Calculated properties

silicon carbide (SiC) (F-43m), Be on Si's site at the Si core of the 90° Shockley partial, Burgers vector 1/6⟨112⟩, line along ⟨110⟩, glide plane (111), core structure: glide set, with the double-period reconstruction, one defect per 12.3 Å of line by r2SCAN (remark: this method missed its lab check in Si) → defect–dislocation binding energy at midgap EF, q = 0 at the core and q = -1 in the bulk, positive for attraction 2.82 eV, defect–dislocation binding energy for q = 0, positive for attraction 3.50 eV